Simulation summary

- Ti3Mo2WGe2Si (Amm2): DFT-LDA formation energy -0.53 eV per atom
- Ba3SrAg4S6 (Cm): OFR2 formation energy -1.35 eV per atom
- Lu3InC6N12 (R3): r²SCAN formation energy -0.73 eV per atom
- TiNbMoRu (F-43m): AM05 formation energy -0.32 eV per atom
- In3As2Sb (P31m): GGA-PBEsol formation energy -0.13 eV per atom
- Al3NPAs (P3m1): vdW-DF3-opt2 formation energy -0.59 eV per atom
- Ti2NbAu (P4/mmm): HSE formation energy -0.23 eV per atom
- Cs2KRbCa4Sb4 (I4mm): DFT-LDA formation energy -0.87 eV per atom
- Li2HgTe2 (I4/mmm): DFT-LDA formation energy -0.47 eV per atom
- HfZrTiSe6 (P3m1): r2SCAN+D3(BJ) formation energy -1.46 eV per atom
- brownmillerite barium indate: GGA-PBEsol formation energy -2.13 eV per atom
- Ta3Ti3CN2 (P3m1): GGA-PBEsol formation energy -1.05 eV per atom
- CuGaGe (F-43m): r2SCAN+rVV10 formation energy 0.02 eV per atom
- beta-aluminum titanate (Cmcm): GGA-PBEsol formation energy -3.09 eV per atom [lab value: formation enthalpy -2607 kJ/mol (298 K)]
- BaZn2Si (R-3m): r2SCAN+rVV10 formation energy -0.19 eV per atom
- CsKAg2Te2 (P-3m1): TM formation energy -0.61 eV per atom
- TiHfSb (I4mm): GGA-PBEsol formation energy -0.45 eV per atom
- SnGe12Si3 (P3m1): DFT-LDA formation energy 0.04 eV per atom
- TaNbW2 (Fm-3m): SevenNet-0 (machine-learned potential) formation energy -0.17 eV per atom
- NbV2MoB4 (Amm2): PET-MAD-S 1.6 (machine-learned potential) formation energy -0.78 eV per atom
- ZrNbGa4 (F-43m): SCAN+rVV10 formation energy -0.45 eV per atom
- ZnCuSb2 (Amm2): HSE (remark: doubtful: it includes the strain energy of another functional's geometry) formation energy 0.03 eV per atom
- Sr2Mg2Au2SiGe3 (C2): r²SCAN formation energy -0.57 eV per atom
- Mg3TaIr4 (P4/mmm): BEEF-vdW formation energy -0.57 eV per atom
- MgLaNO (Pmc21): MACE-MPA-0 (machine-learned potential) formation energy -1.99 eV per atom
- Mg2Cd2ZnSe5 (Imm2): r²SCAN formation energy -1.05 eV per atom
- CdSc3N (Pm-3m): TM formation energy -1.03 eV per atom
- BaSr3Cu4Sb4 (C2/m): GGA-PBEsol formation energy -0.70 eV per atom
- V6IrAu (Pm-3): r2SCAN+rVV10 formation energy -0.31 eV per atom
- sulphur dioxide (SO2) (Aea2): rVV10 formation energy -1.17 eV per atom
- AlPtCu4 (F-43m): HSE (remark: doubtful: it includes the strain energy of another functional's geometry) formation energy -0.18 eV per atom
- Cu2NiO2 (P-3m1): WC formation energy -0.47 eV per atom